With DFT (PBEsol), we obtain for Ca1 N2 (space group I4/mmm) an average volume per atom of 12.4 A^3/atom.